First-principles data

We ran PBEsol on CsNbBr6 [R-3m] (on the lattice of CsNbCl6) and found that its lowest optical phonon at the zone centre (negative if imaginary) is -36.65 cm⁻¹.
When CoPtNiSi3 [R3m] is calculated with r²SCAN, the volume is 13 Å³/atom.